Computed values

compound & space group & method & remark & YPtSb–ScPtSb mixing energy (F-43m endmembers as reference) [meV per atom] \\
\hline
YScPt2Sb2 & P-4m2 & PBEsol0 & doubtful: it includes the strain energy of another functional's geometry & 12.18 \\